First-principles data

r2SCAN+rVV10 run on C₃F₂KSc₂Zr₂ in #166 finished: mass density = 4.64 g/cm^3, formation energy ΔE_cp relative to the most competing phases = 27 meV atom⁻¹, E_coh = 6.39 eV atom⁻¹, electronic DOS g(E_F) = 0.13 per eV per atom
HSEsol run on AlPtSc in #62 finished: mass density = 8.66 g/cm^3, formation energy ΔE_cp relative to the most competing phases = -90 meV atom⁻¹
DFT-r2SCAN run on Al₆LiNbPd₁₆Zn₈ in #225 finished: mass density = 9.09 g/cm^3, formation energy ΔE_cp relative to the most competing phases = 42 meV atom⁻¹, E_coh = 4.01 eV atom⁻¹, electronic DOS g(E_F) = 0.36 per eV per atom
r2SCAN+U run on Lu₃O₆Ti in #206 finished: mass density = 8.44 g/cm^3, formation energy ΔE_cp relative to the most competing phases = 13 meV atom⁻¹
DFT-r2SCAN run on Al₂Be₂MgN₄ in #164 finished: mass density = 3.18 g/cm^3, formation energy ΔE_cp relative to the most competing phases = 87 meV atom⁻¹, E_coh = 5.27 eV atom⁻¹
DFT-r2SCAN run on Sc5C2O3 in C2/m finished: mass density = 4.22 g/cm^3, formation energy ΔE_cp relative to the most competing phases = -14 meV atom⁻¹, E_coh = 6.80 eV atom⁻¹, electronic DOS g(E_F) = 0.17 per eV per atom
r2SCAN+U run on FeGeK₂O₉Si₂ in #11 finished: mass density = 3.44 g/cm^3, formation energy ΔE_cp relative to the most competing phases = 84 meV atom⁻¹, electronic DOS g(E_F) = 0.05 per eV per atom
r2SCAN+rVV10 run on WMoSe2S2 in P-6m2 finished: mass density = 7.19 g/cm^3, formation energy ΔE_cp relative to the most competing phases = 13 meV atom⁻¹, E_coh = 5.15 eV atom⁻¹
DFT (LDA) run on aluminium nitride (AlN) finished: mass density = 3.33 g/cm^3, formation energy ΔE_cp relative to the most competing phases = -1670 meV atom⁻¹ [measured: density = 3.3 g/cm³ (wurtzite, 298 K)]
r2SCAN+rVV10 run on CsCuS₇Te in #2 finished: mass density = 3.21 g/cm^3, formation energy ΔE_cp relative to the most competing phases = 83 meV atom⁻¹, E_coh = 3.14 eV atom⁻¹
DFT-r2SCAN run on Ba2Ti2Si3O12 in P213 finished: mass density = 4.31 g/cm^3, formation energy ΔE_cp relative to the most competing phases = 32 meV atom⁻¹, E_coh = 6.47 eV atom⁻¹
r2SCAN+rVV10 run on K16Cd8OTe15 in P-1 finished: mass density = 3.95 g/cm^3, formation energy ΔE_cp relative to the most competing phases = 24 meV atom⁻¹, E_coh = 2.68 eV atom⁻¹